DFT results

At the r²SCAN level, Co_Al in wurtzite aluminium nitride (P6_3mc) (charge -1, 3 unpaired electrons) shows a d(Co–N) for the 3 closest N atoms of 2.01 angstrom, a harmonic cobalt–nitrogen stretch constant for the 3 closest nitrogen atoms of 6.0 eV/Å², a Co–N distance (4th nearest N atom) of 2.02 angstrom and a bond-stretching force constant k between Co and its 4th closest N atom of 5.2 eV/Å².